DFT results

crystal, symmetry, theory, remark, "E_mix (ref. CdZn4Se5 and MgZn4Se5, both Cm) [meV per atom]"
monoclinic ordered Mg0.1Cd0.1Zn0.8Se, Pm, PBEsol+D3(BJ), doubtful: it includes the strain energy of another functional's geometry, 0.298